When Y4SbTe3 (Pm-3m) is calculated with r²SCAN+rVV10, the partial DOS of Y 4d states at E$_{F}$ per eV and Y atom is 0.81, the partial DOS of Sb 5s states at E$_{F}$ per eV and Sb atom is 0.004, the partial DOS of Sb 5p states at E$_{F}$ per eV and Sb atom is 0.097, the partial DOS of Te 5s states at E$_{F}$ per eV and Te atom is 0.007 and the partial DOS of Te 5p states at E$_{F}$ per eV and Te atom is 0.072.

We ran r²SCAN+rVV10 on triclinic C$_{5}$H$_{12}$CuIN$_{2}$S (P$\bar{1}$) and found that its E$_{hull}$ is 159 meV atom⁻¹, its cohesive energy is 4.00 eV per atom, its density is 2.24 g/cc and its formation energy E$_{f}$ calculated with spin–orbit coupling (SOC) is -0.144 eV per atom.

When Sc3NiIr (Pmmn) is calculated with r2SCAN, the absorptive part of the interband relative permittivity at 3 eV is 13 and the absorptive part of the interband relative permittivity at 5 eV is 8.9.

We ran r2SCAN on orthorhombic Ga$_{5}$CuRh$_{6}$ (Cmmm) and found that its average net Bader charge per Rh atom is -0.60 e, its average net Bader charge per Cu atom is 0.22 e and its average net Bader charge per Ga atom is 0.68 e.

When tetragonal In$_{2}$Rh$_{2}$Ca (P4/mbm) is calculated with r2SCAN, the absorptive part of the interband relative permittivity at 3 eV is 12 and the absorptive part of the interband relative permittivity at 5 eV is 9.4.

We ran r2SCAN on Ta3Al2Si4 (C2) and found that its partial DOS of Ta 5d states at E$_{F}$ per eV and Ta atom is 0.31, its partial DOS of Al 3p states at E$_{F}$ per eV and Al atom is 0.069 and its partial DOS of Si 3p states at E$_{F}$ per eV and Si atom is 0.059.

We ran r²SCAN+U+rVV10 on trigonal VBiTlCl$_{6}$ (P$\bar{3}$1c) and found that its electron mass m* in the basal (ab) plane is 2.6 mₑ and its effective electron mass in the c direction is 2.8 mₑ.

When tetragonal GaCu$_{2}$Hf$_{2}$ (P4/mbm) is calculated with r2SCAN, the ρλ product along the least favorable axis is 26.8 ×10⁻¹⁶ Ω m².